DFT results

RuCl4 adsorbed on the CH3CH(CH2)CH3-precovered Al-terminated RuAl(100) surface (2.8 CH3CH(CH2)CH3/nm²), 1.07 nm² cell / rev-vdW-DF2 (remark: the layer rearranges into a higher form than its reference, and a lower one may exist) / adsorbate net charge from Bader charge analysis: -2.70 e / work function shift upon adsorption: 1.08 eV / harmonic ν$_{max}$ of the adsorbate: 288 cm^-1
H$_2$ on Al/Sc-terminated Al$_3$Sc(111) with 8.6 preadsorbed CH$_3$ per nm², 1.16 nm² cell / rev-vdW-DF2 / adsorbate net charge from Bader charge analysis: -0.01 e / work function shift upon adsorption: -0.01 eV / harmonic ν$_{max}$ of the adsorbate: 4268 cm^-1
Ga(CH3)3 adsorbed on the clean TaC(100) surface, coverage 0.78 per nm², intact / r²SCAN+rVV10 / Q$_{Bader}$(adsorbate), net: -0.15 e / Δφ upon adsorption: -0.11 eV
SiH$_2$I coadsorbed with a pre-existing N(CH$_3$)$_2$ adlayer (3.7 per nm²) on Si-terminated C54-TiSi$_2$(111), 1.36 nm² cell / rev-vdW-DF2 / adsorbate net charge from Bader charge analysis: -0.53 e / work function shift upon adsorption: 0.52 eV / harmonic ν$_{max}$ of the adsorbate: 2113 cm^-1